Computed values

Q: What does PBEsol+DMFT at 600 K with a fixed double counting give for V2Pd3 (Immm)?
A: The proportion of states on the magnetic ions at the poorer edge of the DMFT band gap, defined as 0 if the gap is absent or set by a broad band is 0.00 %.

Task: estimate the PBEsol+DMFT at 600 K with a fixed double counting result for La2YFe4Rh2Si6 (I4/mmm) (double counting: fixed, bands: pbesol, kelvin: 600).
Answer: proportion of states on the magnetic ions at the poorer edge of the DMFT band gap, defined as 0 if the gap is absent or set by a broad band 0.00 %